We ran r²SCAN+rVV10 on a lone V ad-atom on Rh(100) (remark: the program warned about an electronic state) and found that its distance to the nearest Rh atom (at the easiest hop's saddle) is 2.13 Å, its height above the clean surface's outermost atom (at the easiest hop's saddle) is 1.60 Å, its Bader charge (at the easiest hop's saddle) is 0.94 e and its magnitude of its Hirshfeld spin moment (at the easiest hop's saddle) is 1.55 μB.